Calculated properties

Compound; Theory; R(Se-O_LG) in the reactant, LG = leaving group [Å]; Summed Wiberg-Mayer bond order to the departing ligand; Relaxed force constant of the breaking bond [N/m]; sum of Bader atomic charges over the leaving ligand in the reactant [e]; Electronic dissociation energy with fragments kept at their geometries in the reactant [kJ mol⁻¹]
the gas-phase reaction SeMe(OH) → SeMe + OH; PBE0-D3(BJ); 1.804; 0.88; 352; -0.49; 285